Relaxed structures from a DFT study of CH2OH adsorbed on Ir(211) precovered with 1.6 (MeCp) per nm²

They can include metastable forms and reference structures, such as a clean host or a free molecule. Learned potentials proposed many of the starting structures, and made any amorphous part.

A slab (C19H24Ir120O), relaxed in rev-vdW-DF2 with the first 60 atoms held:
164
Lattice="13.643 0 0 -2.7286 13.3674 0 0 0 25" pbc="T T F"
Ir 6.822 0 6
Ir -0.273 1.337 6
Ir 6.276 2.674 6
Ir -0.819 4.01 6
Ir 5.73 5.347 6
Ir -1.364 6.684 6
Ir 5.184 8.02 6
Ir -1.91 9.357 6
Ir 4.639 10.694 6
Ir -2.456 12.031 6
Ir 2.183 0.446 6.788
Ir 8.732 1.782 6.788
Ir 1.637 3.119 6.788
Ir 8.186 4.456 6.788
Ir 1.091 5.792 6.788
Ir 7.64 7.129 6.788
Ir 0.546 8.466 6.788
Ir 7.094 9.803 6.788
Ir 0 11.139 6.788
Ir 6.549 12.476 6.788
Ir 11.187 0.891 7.575
Ir 4.093 2.228 7.575
Ir 10.642 3.565 7.575
Ir 3.547 4.901 7.575
Ir 10.096 6.238 7.575
Ir 3.002 7.575 7.575
Ir 9.55 8.912 7.575
Ir 2.456 10.248 7.575
Ir 9.004 11.585 7.575
Ir 1.91 12.922 7.575
Ir 0 0 8.363
Ir 6.549 1.337 8.363
Ir -0.546 2.674 8.363
Ir 6.003 4.01 8.363
Ir -1.091 5.347 8.363
Ir 5.457 6.684 8.363
Ir -1.637 8.02 8.363
Ir 4.912 9.357 8.363
Ir -2.183 10.694 8.363
Ir 4.366 12.031 8.363
Ir 9.004 0.446 9.151
Ir 1.91 1.782 9.151
Ir 8.459 3.119 9.151
Ir 1.364 4.456 9.151
Ir 7.913 5.792 9.151
Ir 0.819 7.129 9.151
Ir 7.367 8.466 9.151
Ir 0.273 9.803 9.151
Ir 6.822 11.139 9.151
Ir -0.273 12.476 9.151
Ir 4.366 0.891 9.938
Ir 10.914 2.228 9.938
Ir 3.82 3.565 9.938
Ir 10.369 4.901 9.938
Ir 3.274 6.238 9.938
Ir 9.823 7.575 9.938
Ir 2.729 8.912 9.938
Ir 9.277 10.248 9.938
Ir 2.183 11.585 9.938
Ir 8.732 12.922 9.938
Ir 13.345 1.332 10.72
Ir 6.247 2.67 10.72
Ir 12.8 4.003 10.714
Ir 5.701 5.349 10.713
Ir 12.252 6.687 10.72
Ir 5.161 8.02 10.725
Ir 11.711 9.355 10.726
Ir 4.618 10.691 10.729
Ir 11.163 12.021 10.732
Ir 4.069 13.352 10.723
Ir 2.167 0.432 11.453
Ir 8.698 1.771 11.46
Ir 1.61 3.107 11.451
Ir 8.155 4.45 11.451
Ir 1.057 5.792 11.457
Ir 7.607 7.135 11.459
Ir 0.518 8.473 11.479
Ir 7.076 9.81 11.477
Ir -0.014 11.129 11.479
Ir 6.533 12.461 11.477
Ir 10.651 3.564 12.244
Ir 11.196 0.88 12.28
Ir 4.097 2.223 12.296
Ir 3.545 4.884 12.274
Ir 10.095 6.247 12.262
Ir 3.01 7.589 12.274
Ir 9.559 8.912 12.328
Ir 2.458 10.254 12.285
Ir 9.009 11.579 12.288
Ir 1.919 12.923 12.33
Ir 6.548 1.337 13.099
Ir 13.088 2.674 13.144
Ir 5.998 4.019 13.098
Ir 12.532 5.333 13.13
Ir -1.632 8.023 13.131
Ir 4.916 9.362 13.13
Ir -2.173 10.701 13.136
Ir 4.375 12.034 13.134
Ir -2.727 13.365 13.133
Ir 5.449 6.682 13.15
Ir 8.969 0.48 13.763
Ir 1.85 1.78 13.751
Ir 8.436 3.133 13.787
Ir 1.331 4.449 13.772
Ir 7.869 5.781 13.772
Ir 0.789 7.085 13.758
Ir 7.332 8.434 13.767
Ir -0.305 12.498 13.767
Ir 0.219 9.781 13.912
Ir 6.764 11.138 13.912
Ir 10.816 2.252 14.495
Ir 3.174 6.204 14.487
Ir 9.759 7.539 14.518
Ir 2.652 8.839 14.548
Ir 4.295 0.902 14.596
Ir 3.746 3.586 14.588
Ir 10.264 4.889 14.564
Ir 9.197 10.218 14.567
Ir 2.107 11.569 14.567
Ir 8.643 12.958 14.554
H 7.433 2.952 15.829
C 0.438 9.79 16.093
C 6.971 11.196 16.09
C 1.516 8.787 16.374
C 8.08 10.227 16.395
C 1.088 11.11 16.392
C 7.58 12.538 16.375
C 10.417 5.541 16.516
H -0.561 9.593 16.498
H 5.974 10.992 16.497
C 3.495 1.404 16.553
C 3.201 2.867 16.553
C 2.495 10.905 16.641
C 8.986 12.385 16.645
H 9.705 0.011 16.72
C 4.933 1.258 16.664
C 5.521 2.573 16.709
C 4.471 3.556 16.666
O 9.756 6.873 16.676
H 1.283 7.775 16.712
C 2.768 9.449 16.659
C 9.305 10.941 16.674
C 6.954 2.859 16.85
H 11.465 5.73 16.785
H 8.796 6.694 16.754
H 7.87 9.226 16.779
H 0.512 11.949 16.783
H 2.767 0.68 16.921
H 2.251 3.268 16.905
H 5.462 0.378 17.028
H 4.614 4.583 17.002
H 4.88 9.205 17.047
H 11.407 10.915 17.107
H 9.951 4.847 17.233
H 3.149 11.605 17.168
H 9.609 13.12 17.157
H 3.902 7.757 17.349
H 10.598 9.34 17.335
H 7.495 2.047 17.356
H 7.139 3.82 17.351
C 3.911 8.853 17.429
C 10.482 10.426 17.448
H 3.842 9.131 18.497
H 10.358 10.657 18.522

A slab (C19H24Ir120O), relaxed in rev-vdW-DF2 with the first 60 atoms held:
164
Lattice="13.643 0 0 -2.7286 13.3674 0 0 0 25" pbc="T T F"
Ir 6.822 0 6
Ir -0.273 1.337 6
Ir 6.276 2.674 6
Ir -0.819 4.01 6
Ir 5.73 5.347 6
Ir -1.364 6.684 6
Ir 5.184 8.02 6
Ir -1.91 9.357 6
Ir 4.639 10.694 6
Ir -2.456 12.031 6
Ir 2.183 0.446 6.788
Ir 8.732 1.782 6.788
Ir 1.637 3.119 6.788
Ir 8.186 4.456 6.788
Ir 1.091 5.792 6.788
Ir 7.64 7.129 6.788
Ir 0.546 8.466 6.788
Ir 7.094 9.803 6.788
Ir 0 11.139 6.788
Ir 6.549 12.476 6.788
Ir 11.187 0.891 7.575
Ir 4.093 2.228 7.575
Ir 10.642 3.565 7.575
Ir 3.547 4.901 7.575
Ir 10.096 6.238 7.575
Ir 3.002 7.575 7.575
Ir 9.55 8.912 7.575
Ir 2.456 10.248 7.575
Ir 9.004 11.585 7.575
Ir 1.91 12.922 7.575
Ir 0 0 8.363
Ir 6.549 1.337 8.363
Ir -0.546 2.674 8.363
Ir 6.003 4.01 8.363
Ir -1.091 5.347 8.363
Ir 5.457 6.684 8.363
Ir -1.637 8.02 8.363
Ir 4.912 9.357 8.363
Ir -2.183 10.694 8.363
Ir 4.366 12.031 8.363
Ir 9.004 0.446 9.151
Ir 1.91 1.782 9.151
Ir 8.459 3.119 9.151
Ir 1.364 4.456 9.151
Ir 7.913 5.792 9.151
Ir 0.819 7.129 9.151
Ir 7.367 8.466 9.151
Ir 0.273 9.803 9.151
Ir 6.822 11.139 9.151
Ir -0.273 12.476 9.151
Ir 4.366 0.891 9.938
Ir 10.914 2.228 9.938
Ir 3.82 3.565 9.938
Ir 10.369 4.901 9.938
Ir 3.274 6.238 9.938
Ir 9.823 7.575 9.938
Ir 2.729 8.912 9.938
Ir 9.277 10.248 9.938
Ir 2.183 11.585 9.938
Ir 8.732 12.922 9.938
Ir 13.351 1.332 10.722
Ir 6.248 2.671 10.726
Ir 12.803 4 10.722
Ir 5.704 5.336 10.718
Ir 12.253 6.681 10.716
Ir 5.158 8.018 10.724
Ir 11.705 9.354 10.719
Ir 4.615 10.695 10.723
Ir 11.16 12.029 10.729
Ir 4.069 13.359 10.725
Ir 8.162 4.449 11.446
Ir 2.16 0.452 11.475
Ir 8.705 1.771 11.456
Ir 1.613 3.105 11.482
Ir 1.067 5.779 11.459
Ir 7.608 7.13 11.459
Ir 0.52 8.459 11.452
Ir 7.067 9.811 11.486
Ir -0.022 11.141 11.451
Ir 6.523 12.461 11.482
Ir 10.654 3.563 12.249
Ir 11.199 0.883 12.283
Ir 4.09 2.238 12.282
Ir 3.549 4.904 12.319
Ir 10.092 6.246 12.26
Ir 3.005 7.572 12.276
Ir 9.555 8.909 12.316
Ir 2.462 10.218 12.297
Ir 9.009 11.58 12.284
Ir 1.918 12.94 12.282
Ir 6.55 1.351 13.129
Ir 13.091 2.667 13.137
Ir 6.008 4.009 13.141
Ir 12.532 5.347 13.138
Ir 5.458 6.674 13.111
Ir -1.634 8.028 13.136
Ir 4.916 9.364 13.099
Ir 11.457 10.694 13.125
Ir 4.361 12.037 13.147
Ir -2.726 13.364 13.127
Ir 0.762 7.128 13.749
Ir 8.964 0.479 13.765
Ir 8.44 3.135 13.781
Ir 1.316 4.477 13.765
Ir 7.869 5.778 13.774
Ir 7.341 8.432 13.764
Ir 0.244 9.8 13.771
Ir -0.302 12.435 13.758
Ir 1.85 1.757 13.906
Ir 6.77 11.139 13.919
Ir 10.812 2.25 14.5
Ir 9.761 7.537 14.513
Ir 2.077 11.568 14.494
Ir 4.289 0.837 14.553
Ir 3.722 3.558 14.555
Ir 10.266 4.886 14.564
Ir 3.204 6.264 14.562
Ir 2.669 8.943 14.641
Ir 9.2 10.215 14.556
Ir 8.647 12.959 14.553
C 2.058 1.765 16.087
C 7.004 11.194 16.107
H 5.2 8.973 16.163
C 4.239 8.475 16.267
C 3.18 0.813 16.389
C 2.648 3.113 16.367
C 4.094 7.002 16.354
C 8.117 10.224 16.399
C 7.617 12.535 16.387
H 1.061 1.542 16.487
C 10.48 5.548 16.506
H 6.012 10.998 16.536
C 4.058 2.982 16.641
C 2.686 6.753 16.601
H -0.079 7.584 16.611
C 9.028 12.38 16.636
H 9.747 0.006 16.744
C 4.398 1.541 16.662
H 2.022 3.938 16.706
H 11.535 5.747 16.743
H 4.921 6.365 16.674
O 9.814 6.875 16.677
C 2.014 8.084 16.689
C 3.033 9.101 16.739
C 9.35 10.937 16.655
H 8.859 6.686 16.783
H 7.917 9.223 16.789
H 0.26 13.17 16.758
H 6.523 1.487 17.011
H 0.251 9.274 17.043
H -2.165 10.839 16.958
H 2.929 10.108 17.143
H 9.657 13.114 17.144
H 4.668 3.72 17.168
H 10.041 4.853 17.238
H 2.291 5.909 17.17
C 0.607 8.242 17.168
H 10.622 9.318 17.308
H 2.967 13.306 17.294
C 5.6 1.029 17.4
C 10.555 10.412 17.381
H 0.546 7.972 18.239
H 10.507 10.694 18.449
H 5.524 1.275 18.475

A slab (C19H24Ir120O), relaxed in rev-vdW-DF2 with the first 60 atoms held:
164
Lattice="13.643 0 0 -2.7286 13.3674 0 0 0 25" pbc="T T F"
Ir 6.822 0 6
Ir -0.273 1.337 6
Ir 6.276 2.674 6
Ir -0.819 4.01 6
Ir 5.73 5.347 6
Ir -1.364 6.684 6
Ir 5.184 8.02 6
Ir -1.91 9.357 6
Ir 4.639 10.694 6
Ir -2.456 12.031 6
Ir 2.183 0.446 6.788
Ir 8.732 1.782 6.788
Ir 1.637 3.119 6.788
Ir 8.186 4.456 6.788
Ir 1.091 5.792 6.788
Ir 7.64 7.129 6.788
Ir 0.546 8.466 6.788
Ir 7.094 9.803 6.788
Ir 0 11.139 6.788
Ir 6.549 12.476 6.788
Ir 11.187 0.891 7.575
Ir 4.093 2.228 7.575
Ir 10.642 3.565 7.575
Ir 3.547 4.901 7.575
Ir 10.096 6.238 7.575
Ir 3.002 7.575 7.575
Ir 9.55 8.912 7.575
Ir 2.456 10.248 7.575
Ir 9.004 11.585 7.575
Ir 1.91 12.922 7.575
Ir 0 0 8.363
Ir 6.549 1.337 8.363
Ir -0.546 2.674 8.363
Ir 6.003 4.01 8.363
Ir -1.091 5.347 8.363
Ir 5.457 6.684 8.363
Ir -1.637 8.02 8.363
Ir 4.912 9.357 8.363
Ir -2.183 10.694 8.363
Ir 4.366 12.031 8.363
Ir 9.004 0.446 9.151
Ir 1.91 1.782 9.151
Ir 8.459 3.119 9.151
Ir 1.364 4.456 9.151
Ir 7.913 5.792 9.151
Ir 0.819 7.129 9.151
Ir 7.367 8.466 9.151
Ir 0.273 9.803 9.151
Ir 6.822 11.139 9.151
Ir -0.273 12.476 9.151
Ir 4.366 0.891 9.938
Ir 10.914 2.228 9.938
Ir 3.82 3.565 9.938
Ir 10.369 4.901 9.938
Ir 3.274 6.238 9.938
Ir 9.823 7.575 9.938
Ir 2.729 8.912 9.938
Ir 9.277 10.248 9.938
Ir 2.183 11.585 9.938
Ir 8.732 12.922 9.938
Ir 13.346 1.324 10.728
Ir 6.25 2.663 10.717
Ir 12.799 4.004 10.717
Ir 5.702 5.338 10.72
Ir 12.254 6.68 10.714
Ir 5.156 8.028 10.718
Ir 11.708 9.359 10.724
Ir 4.621 10.691 10.725
Ir 11.165 12.027 10.729
Ir 4.067 13.36 10.731
Ir 2.169 0.433 11.478
Ir 8.711 1.765 11.456
Ir 1.613 3.105 11.457
Ir 8.154 4.449 11.452
Ir 1.061 5.783 11.453
Ir 7.606 7.127 11.46
Ir 0.516 8.467 11.454
Ir 7.067 9.809 11.48
Ir -0.021 11.147 11.475
Ir 6.533 12.462 11.477
Ir 10.103 6.245 12.243
Ir 11.194 0.894 12.329
Ir 4.098 2.229 12.322
Ir 10.641 3.553 12.26
Ir 3.551 4.898 12.294
Ir 3.005 7.557 12.278
Ir 9.558 8.923 12.28
Ir 2.466 10.267 12.28
Ir 9.007 11.593 12.287
Ir 1.91 12.927 12.287
Ir 0.011 0.001 13.133
Ir 6.553 1.34 13.141
Ir -0.543 2.677 13.133
Ir 6.005 3.999 13.104
Ir 12.527 5.348 13.136
Ir 5.454 6.683 13.095
Ir 12 8.014 13.138
Ir 4.906 9.357 13.146
Ir -2.18 10.699 13.126
Ir 4.37 12.035 13.134
Ir 8.964 0.462 13.767
Ir 1.875 1.807 13.764
Ir 8.417 3.113 13.775
Ir 1.304 4.458 13.751
Ir 7.897 5.772 13.788
Ir 0.787 7.124 13.773
Ir 7.346 8.42 13.761
Ir 0.242 9.761 13.759
Ir 6.768 11.118 13.908
Ir -0.331 12.458 13.912
Ir 10.847 2.239 14.519
Ir 9.743 7.517 14.494
Ir 2.624 8.883 14.491
Ir 4.285 0.882 14.558
Ir 3.744 3.579 14.592
Ir 10.265 4.874 14.565
Ir 3.204 6.263 14.588
Ir 9.203 10.181 14.551
Ir 2.102 11.519 14.56
Ir 8.653 12.919 14.567
H 6.894 5.608 15.829
C 6.985 11.141 16.089
C -0.129 12.495 16.086
C 3.24 0.453 16.377
C 8.07 10.147 16.376
C 0.954 11.497 16.383
C 7.625 12.466 16.391
C 10.69 4.341 16.511
H 5.986 10.937 16.491
H -1.131 12.315 16.493
C 4.644 0.26 16.639
C 2.95 4.086 16.551
C 2.657 5.549 16.554
C 9.031 12.274 16.648
H 2.652 1.292 16.749
O 10.613 2.857 16.676
C 4.388 3.939 16.658
C 4.976 5.255 16.707
C 3.927 6.237 16.669
H 7.843 9.137 16.723
H 0.724 10.489 16.734
C 9.315 10.819 16.665
C 2.197 12.175 16.669
H 9.663 2.643 16.772
H 11.732 4.583 16.765
C 6.41 5.539 16.849
H 7.044 13.307 16.772
H 2.223 3.363 16.923
H 1.707 5.951 16.907
H 4.916 3.059 17.022
H 4.07 7.265 17.005
H 11.428 10.576 17.053
H 5.293 0.964 17.165
H 9.998 4.796 17.237
H 4.286 12.121 17.167
H 9.671 12.993 17.164
H 6.6 6.507 17.334
H 3.463 10.546 17.303
H 6.943 4.731 17.373
H 10.452 9.131 17.364
C 10.459 10.228 17.436
C 3.347 11.628 17.461
H 10.391 10.513 18.502
H 3.192 11.813 18.54

A slab (C19H24Ir120O), relaxed in rev-vdW-DF2 with the first 60 atoms held:
164
Lattice="13.643 0 0 -2.7286 13.3674 0 0 0 25" pbc="T T F"
Ir 6.822 0 6
Ir -0.273 1.337 6
Ir 6.276 2.674 6
Ir -0.819 4.01 6
Ir 5.73 5.347 6
Ir -1.364 6.684 6
Ir 5.184 8.02 6
Ir -1.91 9.357 6
Ir 4.639 10.694 6
Ir -2.456 12.031 6
Ir 2.183 0.446 6.788
Ir 8.732 1.782 6.788
Ir 1.637 3.119 6.788
Ir 8.186 4.456 6.788
Ir 1.091 5.792 6.788
Ir 7.64 7.129 6.788
Ir 0.546 8.466 6.788
Ir 7.094 9.803 6.788
Ir 0 11.139 6.788
Ir 6.549 12.476 6.788
Ir 11.187 0.891 7.575
Ir 4.093 2.228 7.575
Ir 10.642 3.565 7.575
Ir 3.547 4.901 7.575
Ir 10.096 6.238 7.575
Ir 3.002 7.575 7.575
Ir 9.55 8.912 7.575
Ir 2.456 10.248 7.575
Ir 9.004 11.585 7.575
Ir 1.91 12.922 7.575
Ir 0 0 8.363
Ir 6.549 1.337 8.363
Ir -0.546 2.674 8.363
Ir 6.003 4.01 8.363
Ir -1.091 5.347 8.363
Ir 5.457 6.684 8.363
Ir -1.637 8.02 8.363
Ir 4.912 9.357 8.363
Ir -2.183 10.694 8.363
Ir 4.366 12.031 8.363
Ir 9.004 0.446 9.151
Ir 1.91 1.782 9.151
Ir 8.459 3.119 9.151
Ir 1.364 4.456 9.151
Ir 7.913 5.792 9.151
Ir 0.819 7.129 9.151
Ir 7.367 8.466 9.151
Ir 0.273 9.803 9.151
Ir 6.822 11.139 9.151
Ir -0.273 12.476 9.151
Ir 4.366 0.891 9.938
Ir 10.914 2.228 9.938
Ir 3.82 3.565 9.938
Ir 10.369 4.901 9.938
Ir 3.274 6.238 9.938
Ir 9.823 7.575 9.938
Ir 2.729 8.912 9.938
Ir 9.277 10.248 9.938
Ir 2.183 11.585 9.938
Ir 8.732 12.922 9.938
Ir 13.344 1.333 10.717
Ir 6.247 2.665 10.716
Ir 12.8 4.005 10.717
Ir 5.702 5.344 10.715
Ir 12.255 6.685 10.721
Ir 5.157 8.024 10.725
Ir 11.711 9.356 10.724
Ir 4.617 10.69 10.733
Ir 11.161 12.019 10.73
Ir 4.069 13.357 10.726
Ir 2.162 0.435 11.449
Ir 8.697 1.768 11.457
Ir 1.608 3.115 11.45
Ir 8.156 4.452 11.452
Ir 1.064 5.797 11.46
Ir 7.61 7.135 11.458
Ir 0.522 8.469 11.483
Ir 7.073 9.81 11.477
Ir -0.018 11.124 11.474
Ir 6.529 12.458 11.479
Ir 10.653 3.56 12.245
Ir 11.199 0.874 12.28
Ir 4.084 2.256 12.293
Ir 3.545 4.905 12.273
Ir 10.101 6.245 12.26
Ir 3.009 7.574 12.322
Ir 9.559 8.906 12.324
Ir 2.458 10.239 12.287
Ir 9.007 11.58 12.288
Ir 1.925 12.905 12.285
Ir 6.543 1.344 13.141
Ir 13.093 2.663 13.147
Ir 6.012 4.009 13.094
Ir 12.537 5.336 13.14
Ir 5.459 6.686 13.11
Ir -1.632 8.022 13.126
Ir 4.917 9.361 13.141
Ir -2.178 10.696 13.131
Ir 4.367 12.029 13.131
Ir 10.908 13.365 13.123
Ir 1.31 4.433 13.748
Ir 8.962 0.479 13.759
Ir 1.883 1.772 13.767
Ir 8.444 3.13 13.778
Ir 7.879 5.78 13.773
Ir 0.79 7.092 13.768
Ir 7.337 8.432 13.764
Ir -0.316 12.503 13.752
Ir 0.212 9.799 13.909
Ir 6.765 11.136 13.916
Ir 4.266 0.868 14.491
Ir 10.818 2.247 14.495
Ir 9.764 7.536 14.518
Ir 3.781 3.511 14.634
Ir 10.265 4.882 14.564
Ir 3.229 6.183 14.562
Ir 2.642 8.88 14.559
Ir 9.205 10.214 14.558
Ir 2.078 11.612 14.578
Ir 8.628 12.955 14.571
C 0.407 9.849 16.089
C 6.99 11.172 16.099
H 6.13 4.416 16.16
C 5.05 4.522 16.259
C 4.357 5.832 16.344
C 1.489 8.852 16.369
C 8.092 10.193 16.386
C 1.027 11.184 16.422
C 7.591 12.52 16.42
H 8.531 0.37 16.532
C 10.499 5.556 16.501
H -0.597 9.645 16.488
H 5.992 10.959 16.506
H -0.74 12.432 16.536
H 0.712 3.724 16.611
C 2.96 5.532 16.6
C 9.317 10.908 16.648
C 4.169 3.489 16.735
C 2.842 4.046 16.687
H 11.558 5.753 16.721
H 4.882 6.737 16.66
O 9.841 6.887 16.675
H 1.247 7.845 16.706
C 2.725 9.54 16.651
C 2.439 10.987 16.662
C 9.007 12.348 16.654
H 8.889 6.703 16.808
H 7.88 9.187 16.75
H 1.656 2.276 17.021
C 9.473 0.205 17.082
H 9.998 1.17 17.146
H 4.455 2.518 17.136
C 0.195 12.245 17.09
C 1.597 3.365 17.159
H 10.069 4.867 17.243
H 2.282 6.163 17.179
H 3.581 9.107 17.173
H 10.189 10.489 17.151
H 3.073 11.705 17.187
H 9.633 13.079 17.171
H 0.74 13.199 17.164
H -0.07 11.911 18.111
H 6.49 13.243 18.108
H 1.443 3.579 18.233
